First-principles data

Compound & Space group & Functional & G0W0 electron lifetime at 2 eV [fs] & G0W0 electron inelastic mean free path at 2 eV [nm] & G0W0 electron inelastic mean free path at 5 eV [nm] & hot-hole lifetime at 2 eV (G0W0) [fs] & G0W0 hole inelastic mean free path at 2 eV [nm] \\
\hline
rhombohedral silver telluride (AgTe$_{3}$) & R$\bar{3}$m & G0W0@r2SCAN & 3.1 & 1.9 & 2.0 & 6.6 & 5.7 \\